Computed values

Task: estimate the PET-OMAD-S (machine-learned potential) result for ordered Sn0.5Si2Ge0.5C2 (Cm).
Answer: bulk modulus B0 158 GPa